crystal	space group	case	functional	remark	result
dinickel silicide (Ni₂Si)	Pnma	B bound to the Si vacancy, B coordinated by 9 Ni, vacancy formation energy included, referenced to α-rhombohedral B and elemental Si	r2SCAN+rVV10 on rescaled r2SCAN geometries	not checked against measurements	solution energy E_sol excluding zero-point energy 1.29 eV
O-vacancy defect near the HfO₂(100) (orthorhombic)/SiO₂ (amorphous) interface	-	1.8 Å into the orthorhombic HfO2 from interface 1, total charge 0, reaction: the O vacancy + H2 → 2 H on its cations	RPBE	one path at one site in one model; an end point may not be fully relaxed; the path dips below its end; not checked against measurements	relative energy of the final state (zero: separated neutral site and H₂ gas molecule) -0.58 eV
AlN(0001), with three F for every four top Al atoms	-	etch step *AlF2 + *N + HF(g) + H2O(g) → *AlF2-F + *N-H + H2O(g) (HF splitting its H-F bond over AlF2 and N, with H2O as the proton's relay), 1.00 nm² cell	HSE06-D3(BJ)//r2SCAN+rVV10	not checked against measurements; other bonds change too; the polar slab has an unscreened field; the product isn't quite the equation's	ΣE(isolated products) − ΣE(isolated reactants) -0.23 eV; relative energy of the adsorbed product state (separated reactants = 0) -2.58 eV; desorption energy of the gas-phase product 2.35 eV
C₂H₆ adsorbed on Al/Cu-terminated η2-CuAl(001) (axes b < c < a)	-	-	r2SCAN+rVV10//rev-vdW-DF2	the same calculation in rev-vdW-DF2 missed its lab check on binding energies	adsorption Gibbs free energy ΔG_ads(T, p) at T = 200 °C and p = 10 Pa, harmonic approximation 0.69 eV; adsorption Gibbs free energy ΔG_ads(T, p) at T = 300 °C and p = 10 Pa, harmonic approximation 0.87 eV; adsorption Gibbs free energy ΔG_ads(T, p) at T = 400 °C and p = 10 Pa, harmonic approximation 1.05 eV
palladium silicide (Pd₂Si)	P-62m	Zr_Pd center, lowest-energy inequivalent site	r2SCAN	not checked against measurements; the whole cell distorts, so it may depend on the cell's size	defect formation energy of dissolved Zr, chemical potentials fixed by bulk Zr and bulk Pd -0.31 eV
IrO2	P42/mnm	interstitial Cl, most stable site, Cl takes a site of O and pushes that atom out, Cl next to 3 Ir and 2 O, host O displaced off the lattice sites, Cl taken from Cl2 gas	r2SCAN	not checked against measurements	solution energy E_sol excluding zero-point energy 6.14 eV; dissolution energy including zero-point vibrational energy 6.19 eV
gas-phase dissociative electron attachment e⁻ + Mo(NCMe)2 → Mo(NCMe)⁻ + MeCN	-	NCMe: acetonitrile	ωB97M-V//ωB97X-D3(BJ)	not checked against measurements; a ground state's spin is unsure	minimum energy thermochemically required for the reaction at 0 K 1.08 eV
amorphous In-Ga-O with In:Ga = 2:1	-	O atom (bonded to 2 In and 2 Ga; to 1 In and 2 Ga without the defect; 2.73 Å from the defect) at interstitial H (charge -1; as a hydroxyl; nearest metals Ga at 2.5 Å, In at 2.5 Å, In at 2.9 Å, In at 2.9 Å and Ga at 2.9 Å)	r2SCAN	such values missed their lab check; a learned potential made the glass; metals trap two of the electrons, and in HSE06 such forms are almost never as stable as charge +1; includes a lasting rearrangement of the glass	¹⁷O NMR quadrupolar coupling parameter C_Q -2.03 MHz; quadrupole asymmetry parameter η 0.66
dissociative ionization of gaseous Cr(C₂H₄)(CO)₄ by electron impact to give Cr(CO)₄ + C₂H₄⁺ + 2 e⁻	-	-	r2SCAN-D4//ωB97X-D3(BJ)	not checked against measurements	minimum energy thermochemically required for the reaction at 0 K 11.68 eV
gas-phase oxidative-addition pathway from Co(CO)₃ + CH₄ to CoH(CH₃)(CO)₃	-	-	PW6B95-D3(BJ)//ωB97X-D3(BJ)	the same calculation in ωB97M-V missed its lab check on activation energies	enthalpy barrier at 298 K with respect to the free reactants on the doublet potential energy surface 96.5 kJ/mol
non-crystalline ZnSnO₃	-	reaction Zn-O + H2 → Zn-H + H-O of one molecule with one Zn-O bond, for one 2 Å Zn–O bond chosen for a low-energy transition state, attacked Zn bonded to 4 O, leaving O bonded to 1 Zn and 2 Sn at 102° and 117° to that bond	transition-state theory on r2SCAN+rVV10	not checked against measurements; a learned potential made the glass; other bonds change too; may be several orders of magnitude too high; the search is unsure in glasses with a metal; reducing the cations instead may be far more favourable; no tunnelling or back reaction	log₁₀ k (k in s⁻¹, from the reactant complex, 25 °C) 9.5; base-10 logarithm of the per-bond reaction rate in s⁻¹ under equilibrium with the gas phase (p = 1 bar, T = 25 °C) -7.9
hydroxylated wz-ZnO(0001) (5.6 μ-OH nm⁻²)	-	C atom (in C4H10Ga; bonded to 3 H and C; one of 2 alike) of reacted GaEt3 (split into C4H10Ga (on O) and C2H5 (on Zn)), at a coverage of 0.92/nm²	PBEsol ΔSCF on r2SCAN+rVV10 geometries	its lab check passed, but had no case like this; the slab has an unscreened polarization field; the slab's own field lowers the top's lines by roughly 0.2 eV against the substrate's; other products may be lower	E_B(C 1s) (adsorbate-free surface E_vac = 0, calibrated to one experimental line) 288.04 eV
diamond cubic silicon	-	Au_Si-Mnᵢ associate, ground-state configuration in each charge state	DD-r2SCAN	-	charge-state +1 relaxation volume, Fermi level pinned to the valence band edge 11.1 Å^3; relaxation volume in charge state +1 with the Fermi level at the conduction band minimum 8.4 Å^3; rate of change of the formation energy with equibiaxial tensile strain in (001), charge +1, Fermi level at the top of the valence band -87 meV/%; dE_f/dε for uniaxial stress ∥ [110] (ε > 0 in tension, q = +1, E_F = E_VBM, min. over orientations) -74 meV/%; strain coefficient of the formation energy (tension positive) for uniaxial loading along [110] with free lateral relaxation, most positive over orientations, charge +1, Fermi level at E_V -7 meV/%
Au self-diffusion along the Σ5 (210)[001] symmetric tilt grain boundary in fcc Au	-	-	RPBE	the same calculation in r2SCAN missed its lab check; may depend on the cell's width	change in diffusion activation energy from bulk to boundary (direction of lowest activation energy) -0.34 eV
unsupported 8-cation-layer Hf₀.₅Zr₀.₅O₂ (110) slab cleaved from the monoclinic P21/c phase	-	alternating Hf and Zr planes, 3 NH₃ adsorbed per 38 Å² cell on each surface	r2SCAN+rVV10	not checked against measurements; some molecules are loosely bound and turn easily; sensitive to the arrangement of H	interlayer spacing between cation layers 7 and 8 (numbered from the surface with the higher vacuum level) 1.440 Å
pristine Ir(111)	-	O atom (bonded to C and Ir; one of 3 alike) of intact adsorbed Ir(acac)3, at a coverage of 0.63/nm²	RPBE ΔSCF on r2SCAN+rVV10 geometries	not checked against measurements; a charge-transfer final state, so the main line may lie higher	core-level O 1s binding-energy shift (relative to O bonded to C and Ir in gaseous Ir(acac)3, after adding the adsorbate-free surface's work function) 0.36 eV
the reaction Mo(acac)2* + H* → Mo(acac)* + Hacac* on Mo(111)	-	Hacac: acetylacetone (enol), acac: acetylacetonate	RPBE//rev-vdW-DF2	a much lower path may exist; only an estimate, as no saddle converged	activation barrier with respect to the separately adsorbed reactants 4.44 eV
NiSi growth by thermal ALD (Ni(C5H5)(NO) → SiH₂Cl₂) on NiSi(111) with Ni/Si termination	-	doses: 10 Pa for 2 s then 100 Pa for 10 s, with 5 s purges	a mean-field microkinetic model on rev-vdW-DF2 (worse than guessing on published processes)	this model missed its lab check; the model has no sink for the precursor's carbon, so any that stays limits growth; some by-products' volatility is assumed; saturation is unsure, as dense layers rebuild the surface; no growth of NiSi, with solid C favoured; that may be false, as this functional puts deposition too far uphill	net Ni deposition per ALD cycle at 200 °C 0.00 atoms/nm²; net Si deposition per ALD cycle at 200 °C 0.00 atoms/nm²
interstitially incorporated H close to where the HfO₂/SiO₂ stack meets a strained Si₀.₇₅Ge₀.₂₅(001) layer pseudomorphic to Si	-	0.1 Å into the Si0.75Ge0.25 from interface 1, the upper (001) face of Si0.75Ge0.25 against SiO2, bonded to 1 Ge + 1 Si at charge +1, bonded to 1 Si at charge -1	HSE06	one site in one model; this method missed its lab check	ε(0/-1) − E_VBM, Si₀.₇₅Ge₀.₂₅ 0.70 eV; E_C − E_t (0/-1, Si₀.₇₅Ge₀.₂₅) 0.21 eV; (0/-1) charge transition level above the a-SiO₂ VBM 4.92 eV; E_CBM(a-SiO₂) − ε(0/-1) 2.55 eV; (0/-1) charge transition level above the a-HfO₂ VBM 4.16 eV; E_CBM(a-HfO₂) − ε(0/-1) 1.40 eV
MoP	P-6m2	dissolved Zr, rich limits set by the pure elements or spontaneous vacancies, ignoring other compounds	RPBE on r2SCAN geometries	the same calculation in r2SCAN missed its lab check; this route is in doubt	equilibrium activation energy Q for diffusion via Mo vacancies in the Mo-rich limit, measured from its lowest-energy site 5.88 eV; equilibrium activation energy for diffusion by the Mo vacancy mechanism, relative to its most stable site (P-rich limit) 4.63 eV
trivalent silicon center (three Si-Si back bonds) plus added chlorine near the (001) Si/Si₂N₂O boundary	-	located in Si, interface 2 at a distance of 1.0 Å	HISS	one site in one model; the site was built around H, so may be tight; a lower structure may be missing; not checked against measurements	E_b(Cl) at constant q = 0 (vs. free Cl atom, E_b > 0 means bound) 2.61 eV; Cl detachment energy to a free atom (electron chemical potential at the Si valence band top, positive if bound) 2.53 eV; chlorine binding energy referenced to the free atom for a Fermi level in the middle of the silicon band gap (positive when bound) 2.61 eV; binding energy E_b with respect to a free Cl atom (E_F at the Si CBM, E_b > 0 if bound) 2.46 eV
pristine Ni(111)	-	ordered monolayer of the phosphonic acid C11H25O4P (R-PO(OH)2 → RPO3H* + ½ H2, R = 11-hydroxyundecyl), 1-molecule cell, 3.21 molecules/nm²	rev-vdW-DF2	not checked against measurements; uncertain by about 0.2 μB	change in slab spin moment due to the molecular overlayer (ferromagnetic state) 0.1 μB per molecule
bixbyite indium oxide	Ia-3	Ti_In-V_In associate, at In sites with 6 O neighbors (average 2.18 Å) and 6 O neighbors (average 2.19 Å), spin moment 1 μB in the +1 charge state and 0 μB in the 0 charge state	DD-r2SCAN	one charge is never the lowest (negative U); such barriers missed their lab check, and real ones can be far lower	ΔE_b for electron capture, q = +1 (classical, from potential energy curves along the configuration coordinate) 0.02 eV; nonradiative electron capture barrier in the Marcus approximation, charge state +1 before capture 0.02 eV
the gas-phase abstraction Co(EtCp)2 + OH → Co(cyclo[C(CH2CH2)CHCHCHCH])(EtCp) + H2O	-	-	ωB97X-D3(BJ)	-	O–H internuclear separation for the new bond in the second-listed product 0.96 Å; O–H Mayer bond order in the second product (new bond) 1.00; q_Hirshfeld(O) in product 2 -0.33 e